Computed values

optB88-vdW predicts that a sheet of HfZrSiGeTe8 (+1% uniaxial strain along a shortest lattice vector) has an electron effective mass m* of 0.39 mₑ.
PBEsol gives tetragonal Ag2 Ga1 In1 Te4 [#82] a Voigt–Reuss–Hill shear modulus of 16.17 GPa, an E_VRH of 43.50 GPa, a stiffness matrix element C11 of 60.62 GPa, a stiffness matrix element C12 of 39.98 GPa and a stiffness matrix element C13 of 40.14 GPa.
PET-OMat-S (machine-learned potential) gives tetragonal Ge1 Si1 W1 [#107] (remark: without LO-TO splitting) a highest phonon wavenumber at q = 0 (without LO–TO splitting) of 349 1/cm.
rigid-ion Morse (force field) predicts that Mg2Zn3O5 [Imm2] (-3% uniaxial strain along [100]) has a V/N of 12 Å^3/atom.